KMnBr3 (Pnma): calculated and measured properties

### Density
| source | value | notes |
|---|---|---|
| r2SCAN+rVV10 | 3.98 g/cm³ | calculated |
| r2SCAN+U+rVV10 | 3.95 g/cm³ | calculated |
| DFT (r2SCAN) | 3.81 g/cm³ | calculated |
| r2SCAN+U | 3.82 g/cm³ | calculated |
| measured | 3.85 g/cm³ | NH4CdCl3 type, powder, 298 K, pycnometry |
| measured | 3.87 g/cm³ | NH4CdCl3 type, powder, X-ray |